Sn$_2$SeCTe$_5$ in P3m1 by rVV10 → density ρ 6.059 g cm⁻³, mean nearest-neighbor separation 2.891 Å, cell length a 4.182 Å, cell length c 17.49 Å
ordered Ge$_{0.75}$Sn$_{0.25}$ in P$\bar{4}$m2 by DFT-PBEsol → density ρ 5.439 g cm⁻³, mean nearest-neighbor separation 2.541 Å, cell length a 4.174 Å, cell length c 11.80 Å, average Sn-site bond length (4 nearest neighbors) 2.614 Å
silicon carbide in Pmma by DFT-PBE → density ρ 3.059 g cm⁻³, mean nearest-neighbor separation 1.761 Å, cell length a 2.574 Å, unit cell dimension b 3.407 Å, cell length c 4.965 Å, average C-site bond length (4 nearest neighbors) 1.761 Å [expt.: SiC (α, P63mc): density = 3.2 g/cm³ (ceramic, sintered)]
ordered Ca$_{0.5}$Ba$_{0.5}$HfO$_3$ in P4/mmm by DFT-PBE → density ρ 7.320 g cm⁻³, mean nearest-neighbor separation 2.231 Å, cell length a 4.151 Å, cell length c 8.300 Å, average Hf-site bond length (6 nearest neighbors) 2.076 Å